LaNi2GaGe in I4mm; DFT (r2SCAN); net magnetic moment 0.00 μB/atom